First-principles data

* single interstitial In atom in a-Y₂O₃, E_F = (E_VBM + E_CBM)/2: DFT-r2SCAN (remark: not checked against measurements; a learned potential made the glass) most stable charge state 1 e
* single Y interstitial in a-C:H with 36% H content, E_F = (E_VBM + E_CBM)/2: DD-PBE0 on r²SCAN geometries (remark: not checked against measurements; the glass is a bond-switching model; the cell was lower at charge 0, which isn't counted; an electronic state is unsure) most stable charge state 1 e
* SiC (space group P63mc), Si on C's site at the Si core of the basal 30° Shockley partial, 4H polytype, Burgers vector 1/3⟨1-100⟩, line along ⟨11-20⟩, glide plane (0001), core structure: glide set, with its core atoms paired along the line, one defect per 12.3 Å of line: HSE06 on r²SCAN geometries (remark: not checked against measurements) most stable charge state (at the core, Fermi level at mid-gap) 0.00 e, most stable charge state (in the bulk, Fermi level at mid-gap) 0.00 e, transition level above the bulk valence band (+1/0, in the bulk) 0.29 eV
* Si (space group Fd3̄m), Zn_i at the 90° Shockley partial, Burgers vector 1/6⟨112⟩, line along ⟨110⟩, glide plane (111), core structure: glide set, with the single-period reconstruction, one defect per 15.4 Å of line: HSE06 on r²SCAN geometries (remark: not checked against measurements) most stable charge state (at the core, Fermi level at mid-gap) 0.00 e, most stable charge state (in the bulk, Fermi level at mid-gap) 1 e, transition level above the bulk valence band (+2/+1, at the core) 0.15 eV, transition level above the bulk valence band (+1/0, at the core) 0.49 eV, transition level above the bulk valence band (+2/+1, in the bulk) 0.34 eV, transition level above the bulk valence band (+1/0, in the bulk) 0.74 eV